DFT results

r2SCAN+U predicts that MoI3 in P63/mcm has a density of 4.81 g/cm³. r2SCAN+rVV10 gives Li2LaPd2 in I4/mmm, No. 139 a density of 6.29 g/cm³, an energy above competing phases of 3 meV/atom, a cohesive energy of 3.79 eV/atom and a states at Fermi level of 0.34 per eV per atom. r2SCAN+U+rVV10 gives MgMo(OH)6 in P1, No. 1 a density of 3.39 g/cm³ and an energy above competing phases of 28 meV/atom. DFT-r2SCAN gives CaGe(BO3)2 in P-31c, No. 163 a density of 3.81 g/cm³, an energy above competing phases of 12 meV/atom and a cohesive energy of 6.13 eV/atom. r2SCAN+rVV10 predicts that Ba(OH)Cl·2H2O in P4/nmm, No. 129 has a density of 3.05 g/cm³, an energy above competing phases of 41 meV/atom and a cohesive energy of 3.96 eV/atom. DFT-r2SCAN predicts that PrTi3Bi4 in Fmmm, No. 69 has a density of 9.56 g/cm³, an energy above competing phases of -33 meV/atom and a states at Fermi level of 0.37 per eV per atom. DFT-r2SCAN predicts that CeNi4Sn in F-43m, No. 216 has a density of 9.35 g/cm³, an energy above competing phases of 50 meV/atom, a cohesive energy of 4.63 eV/atom and a states at Fermi level of 0.65 per eV per atom. r2SCAN+U predicts that NiMnV2O6 in P1, No. 1 has a density of 5.07 g/cm³ and an energy above competing phases of 12 meV/atom. r2SCAN+rVV10 predicts that CsOsCl6 in F-43m, No. 216 has a density of 3.53 g/cm³, an energy above competing phases of 31 meV/atom and a cohesive energy of 3.32 eV/atom. DFT-PBE predicts that Li2CeAs2 in P-3m1, No. 164 has a density of 4.66 g/cm³, an energy above competing phases of -17 meV/atom and a cohesive energy of 3.70 eV/atom. DFT-r2SCAN predicts that ScNi4P2 in P4_2/mnm, No. 136 has a density of 6.75 g/cm³, an energy above competing phases of -34 meV/atom, a cohesive energy of 5.06 eV/atom and a states at Fermi level of 0.68 per eV per atom. r2SCAN+rVV10 gives Rb2ScSbS4 in R-3m, No. 166 a density of 3.79 g/cm³, an energy above competing phases of 55 meV/atom and a cohesive energy of 4.02 eV/atom.